Simulation summary

Formula  Space group  System  experiment  Method  Elastic Debye temperature [K]
TiRhCu2Ni2  Imm2  -  -  HSE06 hybrid DFT  418.2
TlAlW2O8  P-3m1  -  -  GGA-PBEsol  270.5
TaWC2  Imm2  -  -  GGA-PBEsol  563.0
FeTi2Te4  C2/m  -  -  r2SCAN meta-GGA  305.1
BaSrZn2  R3m  -  -  r2SCAN meta-GGA  125.8
Pd2Cu3In2  C2/m  -  -  r2SCAN meta-GGA  233.0
Ba3CaTe4  P4/mmm  -  -  GGA-PBEsol  187.0
Sc3Co2Zn  P4/mmm  -  -  GGA-PBEsol  400.1
TiNb3P4  Pmm2  -  -  r2SCAN meta-GGA  514.9
Ni2Ru3  Immm  -  -  GGA-PBEsol  513.6
CaAlF5  Immm  -  -  SevenNet-0 (machine-learned potential)  502.4
MoPtAu  Cmmm  -  -  GGA-PBEsol  300.7
TiCu3Al  Cmcm  -  -  r2SCAN meta-GGA  432.5
Al3In3Se2S4  P1  -  -  GGA-PBEsol  272.8
La4ScGa3O12  P-1  using the La4AlGa3O12 cell parameters  -  HSE06 hybrid DFT  543.3
HfPdCoGa  F-43m  -  -  GGA-PBEsol  206.1
MgSc2Se4  P-42m  -  -  GGA-PBEsol  171.7
Au3Cu  Pmmn  -  -  r2SCAN meta-GGA  147.6
K2BaCd2Se4  C2/m  -  -  GGA-PBEsol  149.6
Lu6Se5  C2/m  using the Sc6Se5 cell parameters  -  GGA-PBEsol  250.4
Ga4Al4P5As3  Pmm2  -  -  GFN1-xTB (tight binding)  352.9
LuCo  Pm-3m  -  -  PET-OMat-S (machine-learned potential)  271.4
Nb4Ru5Ag  C2/m  -  -  r2SCAN meta-GGA  373.6
LaRuSi2  Cmcm  -  -  GGA-PBEsol  408.9
CdAlSbSe  R3m  -  -  r2SCAN meta-GGA  240.0
MnPd2Li  Fm-3m  -  -  GGA-PBEsol  339.9
Ca2Sn3O8  C2/m  -  -  r2SCAN meta-GGA  438.7
B4N3P  Amm2  -  -  PET-OMAD-S (machine-learned potential)  1371
MnFeCo4Ga2  R-3m  R-3m order with 50% unlike pairs  -  MACE-MPA-0 (machine-learned potential)  471.7
Au2NiSn  P4/mmm  -  -  GGA-PBEsol  172.2
NiAs-type PtSn  -  -  -  DFT-LDA  237.0
LaNiAl  C2/m  -  LaNiAl (phase not stated): Debye temperature 228 K (calorimetric, heat capacity)  GGA-PBEsol  294.5